When Mo4CuAl3 [P3m1] is calculated with DFT-r2SCAN, the formation energy is 0.13 eV/atom.
We ran DFT-r2SCAN on AlScN2 [C2/m] (+3% biaxial (100) strain at constant perpendicular cell length) and found that its energy relative to the unstrained cell is 30.91 meV/atom and its mean in-plane stress, positive in tension is 15.39 GPa.